| compound | symmetry | case | method | hole mass (harmonic mean over directions) [m_e] |
|---|---|---|---|---|
| rutile MgF2 | P42/mnm | - | DFT-PBE | 3.140 |
| ordered Ge0.5Si0.5C | P-4m2 | uniaxial strain ∥ [001]: +1% | DFT-PBE | 0.412 |